First-principles data

According to r2SCAN+rVV10, Ge2SeTe (P2_1/m) (+1.2% shear deformation between [010] and [100]) has an E_strain of 0.608 meV per atom and a shear stress of 0.626 GPa.
At the SevenNet-l3i5 (machine-learned potential) level, Ti2TaVC4 (C2/m) shows an incompressibility of 270 GPa.
At the PBE level, Sr2ZrNbO6 (P4/mmm) shows a V/N of 14 Å³ per atom.
At the PBEsol level, ZrGe2N4 (R3m) (+3% uniaxial deformation along [0001]) shows a theoretical smallest direct gap of 0.772 eV.